Calculated properties

AM05 predicts that Na2LiRhH6 (P-3m1) (-1.6% biaxial strain in the (0001) plane) has a mean atomic volume of 11.4 Å³/atom.
Stillinger-Weber (force field) gives ordered Cd$_{0.6}$Zn$_{0.4}$Se$_{0.2}$Te$_{0.8}$ (R3m) a mean atomic volume of 30.4 Å³/atom.
r²SCAN predicts that ordered Sr$_{2.5}$Ca$_{0.5}$Ga$_{2}$As$_{4}$ (C2) has a mean atomic volume of 26.5 Å³/atom.
SevenNet-0 (machine-learned potential) predicts that Sc$_{2}$YAlN$_{4}$ (P3m1) has a mean atomic volume of 14.2 Å³/atom.